Simulation summary

Crystal & Space group & Case & Functional & Remark & Result \\
\hline
body-centered cubic W & - & (110) single crystal, in-plane transport perpendicular to [1$\bar{1}$1], fully diffuse surface scattering (p = 0) & r2SCAN + a Boltzmann size-effect model & not checked against measurements & ρ(295 K) of a square wire, w = h = 5 nm 21.7 uOhm cm; ρ(295 K) of a square wire, w = h = 10 nm 13.2 uOhm cm; ρ(295 K) of a square wire, w = h = 20 nm 8.95 uOhm cm \\
FeB-type HfSi & Pnma & averaged over orientations, single crystal with fully diffuse surfaces & PBEsol + a Boltzmann size-effect model & not checked against measurements; its bulk resistivity comes from a calculation that missed its lab check & ρ(295 K) of a square wire, w = h = 5 nm 76.6 uOhm cm; ρ(295 K) of a square wire, w = h = 10 nm 47.1 uOhm cm; ρ(295 K) of a square wire, w = h = 20 nm 32.0 uOhm cm; ρ(295 K) of a square wire, w = h = 50 nm 22.9 uOhm cm \\
tetragonal Mo$_{5}$Si$_{3}$ & I4/mcm, tetragonal & (100) single crystal, in-plane transport perpendicular to [001], fully diffuse surface scattering (p = 0) & r2SCAN + a Boltzmann size-effect model & not checked against measurements; its bulk resistivity comes from a calculation that missed its lab check & ρ(295 K) of a square wire, w = h = 5 nm 73.2 uOhm cm; ρ(295 K) of a square wire, w = h = 10 nm 55.5 uOhm cm; ρ(295 K) of a square wire, w = h = 20 nm 47.1 uOhm cm \\
Al$_{3}$Ir & P6$_{3}$/mmc, hexagonal & monocrystalline, zero surface specularity, mean over crystallographic orientations & r2SCAN + SOC + a Boltzmann size-effect model & not checked against measurements; its bulk resistivity comes from a calculation that missed its lab check; the lattice has imaginary phonons at 295 K in one or more functionals & ρ(295 K) of a square wire, w = h = 5 nm 111 uOhm cm; ρ(295 K) of a square wire, w = h = 10 nm 72.9 uOhm cm; ρ(295 K) of a square wire, w = h = 20 nm 52.2 uOhm cm; ρ(295 K) of a square wire, w = h = 50 nm 38.9 uOhm cm \\
alpha-ThSi2-type LaSi$_{2}$ & - & (111) single crystal, in-plane transport perpendicular to [1$\bar{1}$0], fully diffuse surface scattering (p = 0) & r2SCAN + a Boltzmann size-effect model & not checked against measurements; its bulk resistivity comes from a calculation that missed its lab check & ρ(295 K) of a square wire, w = h = 5 nm 57.4 uOhm cm; ρ(295 K) of a square wire, w = h = 10 nm 39.9 uOhm cm; ρ(295 K) of a square wire, w = h = 20 nm 31.4 uOhm cm \\
body-centered tetragonal In & - & J ∥ [100] on (001), single crystal, Fuchs-Sondheimer-type diffuse surfaces with p = 0 & r2SCAN + a Boltzmann size-effect model & not checked against measurements & ρ(295 K) of a square wire, w = h = 5 nm 25.5 uOhm cm; ρ(295 K) of a square wire, w = h = 10 nm 17.3 uOhm cm; ρ(295 K) of a square wire, w = h = 20 nm 13.4 uOhm cm \\
δ-Ni$_{2}$Si & - & (001) single crystal, in-plane transport perpendicular to [010], fully diffuse surface scattering (p = 0) & r2SCAN + a Boltzmann size-effect model & not checked against measurements; its bulk resistivity comes from a calculation that missed its lab check & ρ(295 K) of a square wire, w = h = 5 nm 34.9 uOhm cm; ρ(295 K) of a square wire, w = h = 10 nm 26.3 uOhm cm; ρ(295 K) of a square wire, w = h = 20 nm 21.7 uOhm cm \\
SrNi$_{2}$Ge & P6$_{3}$/mmc, hexagonal & monocrystalline, zero surface specularity, mean over crystallographic orientations & r2SCAN + a Boltzmann size-effect model & not checked against measurements; its bulk resistivity comes from a calculation that missed its lab check & ρ(295 K) of a square wire, w = h = 5 nm 141 uOhm cm; ρ(295 K) of a square wire, w = h = 10 nm 86.1 uOhm cm; ρ(295 K) of a square wire, w = h = 20 nm 59.4 uOhm cm; ρ(295 K) of a square wire, w = h = 50 nm 44.5 uOhm cm \\
CsCl-type LiPb & - & J ∥ [10$\bar{1}$] on (111), single crystal, Fuchs-Sondheimer-type diffuse surfaces with p = 0 & PBEsol + a Boltzmann size-effect model & not checked against measurements; its bulk resistivity comes from a calculation that missed its lab check; the phonons aren't converged; the lattice has imaginary phonons at 295 K in one or more functionals & ρ(295 K) of a square wire, w = h = 5 nm 33.1 uOhm cm; ρ(295 K) of a square wire, w = h = 10 nm 22.3 uOhm cm; ρ(295 K) of a square wire, w = h = 20 nm 17.1 uOhm cm \\
Pd2B & Pnnm & (100) top surface, current in that plane and perpendicular to [001], single crystal with fully diffuse surfaces & r2SCAN + a Boltzmann size-effect model & not checked against measurements; its bulk resistivity comes from a calculation that missed its lab check & ρ(295 K) of a square wire, w = h = 5 nm 23.9 uOhm cm; ρ(295 K) of a square wire, w = h = 10 nm 16.0 uOhm cm; ρ(295 K) of a square wire, w = h = 20 nm 11.9 uOhm cm \\
NiAs-type NiBi & P6$_{3}$/mmc, hexagonal & monocrystalline, zero surface specularity, mean over crystallographic orientations & r2SCAN + SOC + a Boltzmann size-effect model & not checked against measurements; its bulk resistivity comes from a calculation that missed its lab check & ρ(295 K) of a square wire, w = h = 5 nm 34.9 uOhm cm; ρ(295 K) of a square wire, w = h = 10 nm 24.2 uOhm cm; ρ(295 K) of a square wire, w = h = 20 nm 18.8 uOhm cm; ρ(295 K) of a square wire, w = h = 50 nm 15.7 uOhm cm \\
MgAlSi & Pnma & (110) top surface, current along [1-10], single crystal with fully diffuse surfaces & r2SCAN + a Boltzmann size-effect model & not checked against measurements; its bulk resistivity comes from a calculation that missed its lab check & ρ(295 K) of a square wire, w = h = 5 nm 109 uOhm cm; ρ(295 K) of a square wire, w = h = 10 nm 68.6 uOhm cm; ρ(295 K) of a square wire, w = h = 20 nm 47.9 uOhm cm \\